revPBE gives the (100) surface of orthorhombic PtSi (Pnma) (11.1 Å film) (remark: doubtful: it includes the strain energy of another functional's geometry) a surface energy of 1.40 J/m2.

MACE-MPA-0 (machine-learned potential) predicts that the (010) surface of Ni2GeSi (Pmc21) (17.2 Å film) has a surface energy of 1.86 J/m2.

DFT-PBE predicts that the PtNiGe2 (010) surface (Pmc2_1, No. 26) (thickness t = 11.9 Å) (remark: doubtful: it includes the strain energy of another functional's geometry) has a surface energy of 1.56 J/m2.

DFT-PBE gives the PtNiGeSi (010) surface (Pmc2_1, No. 26) (thickness t = 11.8 Å) (remark: doubtful: it includes the strain energy of another functional's geometry) a surface energy of 1.61 J/m2.

RPBE predicts that the HfO2 (100) surface (Pca2_1, No. 29) (thickness t = 7.8 Å) (remark: doubtful: it includes the strain energy of another functional's geometry) has a surface energy of 0.86 J/m2.

DFT-PBEsol predicts that the Ga3AsN2 (010) surface (Cmc2_1, No. 36) (thickness t = 8.9 Å) has a surface energy of 1.06 J/m2.

DFT (r2SCAN) gives the NbSiC2 (10-10) surface (P6_3mc, No. 186) (thickness t = 11.0 Å) a surface energy of 1.51 J/m2.

DFT (r2SCAN) gives the hcp Cu (10-10) surface (P6_3/mmc, No. 194) (thickness t = 6.6 Å) (remark: doubtful: it includes the strain energy of another functional's geometry) a surface energy of 1.59 J/m2. In experiments on Cu (Fm-3m), the mean surface energy is 1.67 J/m² (near melting point).

DFT (r2SCAN) gives the (010) surface of Ta2TiVC4 (C2/m) (6.1 Å film) (remark: doubtful: it includes the strain energy of another functional's geometry) a surface energy of 3.51 J/m2.

DFT-PBE gives the Y2ScInN4 (010) surface (C2/m, No. 12) (thickness t = 6.7 Å) (remark: doubtful: it includes the strain energy of another functional's geometry) a surface energy of 2.00 J/m2.

DFT (r2SCAN) predicts that the rock-salt PbTe (001) surface (thickness t = 12.9 Å) (remark: doubtful: it includes the strain energy of another functional's geometry) has a surface energy of 0.19 J/m2.

PET-OMAD-S (machine-learned potential) gives the B11 TiAg (100) surface (P4/nmm, No. 129) (thickness t = 5.7 Å) a surface energy of 1.84 J/m2.

MACE-MPA-0 (machine-learned potential) gives the (100) surface of RhPd2 (C2/m) (13.5 Å film) a surface energy of 1.69 J/m2.

DFT (LDA) gives the monoclinic ZrO2 (001) surface (P2_1/c, No. 14) (thickness t = 5.3 Å) (remark: doubtful: it includes the strain energy of another functional's geometry) a surface energy of 1.58 J/m2. In the lab, ZrO2 (monoclinic, P21/c) shows a mean surface energy of 2.9 J/m² (surface enthalpy, hydrated surface, averaged over facets, calorimetry on nanoparticles).

DFT-PBEsol gives the (001) surface of tetragonal WSi2 (I4/mmm) (11.8 Å film) (remark: doubtful: it includes the strain energy of another functional's geometry) a surface energy of 2.81 J/m2.

DFT (r2SCAN) predicts that the (010) surface of PdNiGaAs (Pmn21) (5.6 Å film) has a surface energy of 1.25 J/m2.